Calculated properties

1. tetragonal Ge₄Pt₃TiY₂ (space group No. 115): DFT (r2SCAN) bulk modulus 137 GPa